Computed values

Task: estimate the r2SCAN (VASP) result for O$_2$ on clean Os(0001).
Answer: activation energy for O$_2$ dissociation 0.00 eV, dissociative ΔE$_{ads}$ of O$_2$ -4.88 eV and Φ before O$_2$ adsorption 5.24 eV

Q: What does r2SCAN (VASP) give for the O$_2$/Pt(111) system at 1/4 ML O precoverage?
A: The activation energy for O$_2$ dissociation is 0.53 eV, the dissociative ΔE$_{ads}$ of O$_2$ is -1.06 eV and the Φ before O$_2$ adsorption is 5.91 eV.